DFT results

* zinc-blende gallium arsenide, substitutional mercury on the gallium site (Hg_Ga), most stable geometry for each charge state: HSE triply degenerate eigenvalue of the elastic dipole tensor (q = -1, E_F = E_v, > 0 for dilatation of the crystal) 4.3 eV